| crystal | system | functional | remark | result |
|---|---|---|---|---|
| Al<sub>2</sub>O<sub>3</sub> on arsenic-terminated (001) In<sub>0.5</sub>Ga<sub>0.5</sub>As | As atom (bonded to 1 H at 1.51 Å, 1 As at 2.44 Å, 1 Ga at 2.50 Å and 1 In at 2.71 Å; bonded to the added H; 1.4 Å into the In0.5Ga0.5As from the interface) at a regular As-As bond with added 2 H (charge +2; 1.1 Å into the In0.5Ga0.5As from the interface) in a stack | PBEsol ΔSCF on HSE06 geometries | atoms' shifts narrowly missed their lab check; one small model of the interface; the alloy is an ordered stand-in; atoms move off their sites | ΔBE(As 3d) vs. the interior average of defect-free In<sub>0.5</sub>Ga<sub>0.5</sub>As 1.43 eV; initial-state contribution to the As 3d core-level shift relative to the mean line position inside defect-free In<sub>0.5</sub>Ga<sub>0.5</sub>As 1.24 eV; screening contribution to the As 3d core-level shift, referenced to the average inside the In<sub>0.5</sub>Ga<sub>0.5</sub>As without the defect 0.19 eV |
| Al2O3 on As-terminated GaAs(001) | As atom (bonded to 1 Al at 2.38 Å, 1 As at 2.48 Å and 2 Ga at 2.48 to 2.53 Å; 2.5 Å from the defect's centre; 1.4 Å into the GaAs from the interface) at an As dangling bond (backed by two Ga and one As) (charge -1; 1.2 Å into the GaAs from the interface) in a stack | HSE06 ΔSCF | atoms' shifts narrowly missed their lab check; one small model of the interface | defect-induced shift in the As 3d binding energy of the same atom -0.59 eV |
| CuAu-I ordered In<sub>0.5</sub>Ga<sub>0.5</sub>As | defect pair of an interstitial H atom and a Be substitutional on Ga, In and Ga in alternate (001) planes (the real alloy is mostly random), charge 0, atom: As with 1 H at 1.53 Å, 1 Ga at 2.47 Å and 2 In at 2.64 Å, 1.5 Å from the defect | r²SCAN ΔSCF | such values missed their lab check; one k-point can split like atoms by about 0.3 eV | ΔE<sub>B</sub>(As 3d) relative to the perfect crystal 0.53 eV; As 3d initial-state CLS vs. defect-free bulk 0.36 eV; final-state contribution to the As 3d core-level shift relative to the perfect crystal 0.17 eV |
| GaAs | defect pair of a Si substitutional on As and a Cu substitutional on Ga, charge -1, atom: As with 1 Cu at 2.35 Å and 3 Ga at 2.43 to 2.46 Å, 2.4 Å from the defect | r²SCAN ΔSCF | such values missed their lab check; one k-point can split like atoms by about 0.3 eV | ΔE<sub>B</sub>(As 3d) relative to the perfect crystal -0.61 eV; As 3d initial-state CLS vs. defect-free bulk -0.54 eV; final-state contribution to the As 3d core-level shift relative to the perfect crystal -0.07 eV |